{"compound": "Al2Cr", "space_group": "No. 63", "system": "neutral Vac_Cr, supercell size: 48 atoms, chemical potential limit: Cr-rich", "method": "DFT-PBEsol", "defect formation energy [eV]": 1.0}
{"compound": "Ag3I4Li", "space_group": "No. 121", "system": "neutral I_i, vs. pure elements, 32 atoms/cell", "method": "DFT (r2SCAN)", "remark": "doubtful", "defect formation energy [eV]": 1.1}
{"compound": "Al2GeNi9", "space_group": "No. 123", "system": "neutral Al_Ni (site 2 of 4), vs. pure elements, 48 atoms/cell", "method": "DFT-PBEsol", "defect formation energy [eV]": -0.9}
{"compound": "CuPt8Y3", "space_group": "No. 8", "system": "neutral Vac_Pt (site 3 of 4), vs. pure elements, 36 atoms/cell", "method": "DFT (r2SCAN)", "remark": "doubtful: it includes the strain energy of another functional's geometry", "defect formation energy [eV]": 2.1}
{"compound": "MgNiPdSc", "space_group": "No. 216", "system": "neutral Pd_Sc, vs. pure elements, 32 atoms/cell", "method": "DFT (LDA)", "remark": "doubtful: it includes the strain energy of another functional's geometry", "defect formation energy [eV]": 1.2}
{"compound": "MgPdPtZr", "space_group": "No. 216", "system": "neutral Pt_Zr, vs. pure elements, 32 atoms/cell", "method": "OFR2", "remark": "doubtful: it includes the strain energy of another functional's geometry", "defect formation energy [eV]": 1.5}
{"compound": "CaNb3O8", "space_group": "No. 8", "system": "neutral Vac_Nb (site 2 of 3), vs. pure elements, 36 atoms/cell", "method": "DFT (r2SCAN)", "defect formation energy [eV]": 8.4}
{"compound": "C2Ge2Si3Sn", "space_group": "No. 42", "system": "neutral Vac_Si (site 1 of 2), vs. pure elements, 32 atoms/cell", "method": "DFT-PBEsol", "defect formation energy [eV]": 0.9}